First-principles data

CuCr2O4 (space group I41/amd), Ag substituting for Cu, 1 in 4; DFT (r2SCAN); density of states within about 0.4 eV of the Fermi energy 0.436 states/eV per atom; degree of spin polarisation around EF 99.67 %; total magnetization of the cell 20 Bohr magnetons; largest on-site spin moment 2.452 Bohr magnetons
Y8CTe3S3 (space group R-3m), neutral Te vacancy, 30-atom cell; r2SCAN+SOC; density of states within about 0.4 eV of the Fermi energy 0.459 states/eV per atom
CrMo2W2C5 (space group #38), O incorporated on the C sublattice (site 4 of 5), 1/25 substitution; GAM; density of states within about 0.4 eV of the Fermi energy 0.201 states/eV per atom
2H-NbS2 (space group P63/mmc), Mn substituting for Nb, 1 in 8; DFT (LDA); density of states within about 0.4 eV of the Fermi energy 0.642 states/eV per atom; total magnetization of the cell 0.002 Bohr magnetons; largest on-site spin moment 0.001 Bohr magnetons
Sc5Si3 (space group P63/mcm), Bi substituting for Sc (8-fold site), 10% Bi; TM; density of states within about 0.4 eV of the Fermi energy 0.690 states/eV per atom
Zr3Hf4N7 (space group #12); N12; density of states within about 0.4 eV of the Fermi energy 0.327 states/eV per atom
Co5NiS8 (space group F-43m), Cu substituting for Ni, 1 in 4; BEEF-vdW; density of states within about 0.4 eV of the Fermi energy 0.674 states/eV per atom
Ga11PdCa (space group #2), neutral missing Ga atom (12-fold site), periodic cell with 26 atoms; DFT (PBEsol); density of states within about 0.4 eV of the Fermi energy 0.362 states/eV per atom
NbTa5C6 (space group #164), neutral missing C atom (site 2 of 3), periodic cell with 48 atoms; r2SCAN-L; density of states within about 0.4 eV of the Fermi energy 0.337 states/eV per atom
L21 CuNi2Sb, neutral missing Ni atom, periodic cell with 32 atoms; DFT (LDA); density of states within about 0.4 eV of the Fermi energy 0.533 states/eV per atom
W4TaGe2Si8 (space group #139); DFT (r2SCAN); density of states within about 0.4 eV of the Fermi energy 0.168 states/eV per atom
SnFe3 (space group #194), Pt incorporated on the Fe sublattice, 1/18 substitution; hybrid DFT (HSE06); density of states within about 0.4 eV of the Fermi energy 0.326 states/eV per atom; degree of spin polarisation around EF -26.25 %; total magnetization of the cell 47.67 Bohr magnetons; largest on-site spin moment 3.041 Bohr magnetons
ZnRh5Mg4 (space group #123); DFT (PBEsol); density of states within about 0.4 eV of the Fermi energy 0.815 states/eV per atom
MnAgSe2 (space group #160), Ga incorporated on the Mn sublattice, 1/7 substitution; DFT (r2SCAN) (remark: not the ground state); density of states within about 0.4 eV of the Fermi energy 0.322 states/eV per atom; degree of spin polarisation around EF 96.70 %; total magnetization of the cell 24 Bohr magnetons; largest on-site spin moment 4.103 Bohr magnetons
ScYSb2 (space group #164), neutral missing Sc atom, periodic cell with 36 atoms; mBEEF; density of states within about 0.4 eV of the Fermi energy 0.304 states/eV per atom
PtCo2NiFe12 (space group #47); hybrid DFT (HSE06); density of states within about 0.4 eV of the Fermi energy 0.285 states/eV per atom; degree of spin polarisation around EF -17.59 %; largest on-site spin moment 3.181 Bohr magnetons
BiY6Mg5 (space group #71); TM; density of states within about 0.4 eV of the Fermi energy 0.815 states/eV per atom
W3NbSSe7 (space group #6), neutral missing W atom (site 1 of 3), periodic cell with 24 atoms; rVV10 (remark: doubtful: the cell, or its vacuum, may be too small for this result); density of states within about 0.4 eV of the Fermi energy 0.230 states/eV per atom
CrNaF6 (space group #225); r2SCAN+rVV10 (remark: doubtful: the run may have ended in a false, metastable or unconverged electronic or spin state); density of states within about 0.4 eV of the Fermi energy 0.516 states/eV per atom
Y3ZnGa3Ge2 (space group P31m), neutral Ge vacancy, 27-atom cell; vdW-DF3-opt2; density of states within about 0.4 eV of the Fermi energy 0.455 states/eV per atom
BiZnPd6 (space group #123), Pb incorporated on the Bi sublattice, 1/4 substitution; DFT (PBEsol); density of states within about 0.4 eV of the Fermi energy 0.706 states/eV per atom
In5CoHf (space group #123), neutral Co-on-In antisite (12-fold site), periodic cell with 28 atoms; HISS; density of states within about 0.4 eV of the Fermi energy 0.307 states/eV per atom; degree of spin polarisation around EF 3.35 %; total magnetization of the cell 9.318 Bohr magnetons; largest on-site spin moment 2.019 Bohr magnetons
MoTiC (space group #109), vanadium incorporated on the Mo sublattice, 1/10 substitution; r2SCAN+D3(BJ)-ATM; density of states within about 0.4 eV of the Fermi energy 0.598 states/eV per atom
Mn3Nb2Ge (space group #194); hybrid DFT (HSE06) (remark: doubtful: the cells may be in different spin or electronic states, so their differences needn't come from the stated change); density of states within about 0.4 eV of the Fermi energy 0.607 states/eV per atom; degree of spin polarisation around EF 13.06 %
Ir2Nb5Ta (space group #115), Zr incorporated on the Nb sublattice (site 2 of 2), 1/20 substitution; DFT (r2SCAN); density of states within about 0.4 eV of the Fermi energy 0.632 states/eV per atom
Ba3CaSr4Cd8 (space group R3m); HISS; density of states within about 0.4 eV of the Fermi energy 0.728 states/eV per atom
AgPd6Hf (space group #123); DFT (PBEsol); density of states within about 0.4 eV of the Fermi energy 0.800 states/eV per atom
InZnPd4Sc2 (space group #166), Mg incorporated on the Sc sublattice, 1/8 substitution; hybrid DFT (HSE06); density of states within about 0.4 eV of the Fermi energy 0.410 states/eV per atom
ReMo3S6Te2 (space group #1); rVV10; density of states within about 0.4 eV of the Fermi energy 0.275 states/eV per atom
τ-manganese aluminum (space group #123), Zr incorporated on the Al sublattice, 1/16 substitution; HISS; density of states within about 0.4 eV of the Fermi energy 0.324 states/eV per atom; degree of spin polarisation around EF -40.90 %; total magnetization of the cell 55 Bohr magnetons; largest on-site spin moment 3.800 Bohr magnetons
Sc8P3S4 (space group #12), neutral missing P atom (site 2 of 2), periodic cell with 30 atoms; HSEsol; density of states within about 0.4 eV of the Fermi energy 0.362 states/eV per atom
ReMo3S6Se2 (space group #25), neutral missing S atom (next to 2 Mo and 1 Re), periodic cell with 24 atoms; MS1; density of states within about 0.4 eV of the Fermi energy 0.174 states/eV per atom